We ran hybrid DFT (HSE06) on Sr on Ba's site in tetragonal BaTiO3 in P4mm (remark: the perfect host is probably unstable at 0 K) and found that its Sr–O nearest-neighbour bond length for charge 0 is 2.68 Å and its displacement of Sr from the lattice site in charge state 0 is 0.09 Å.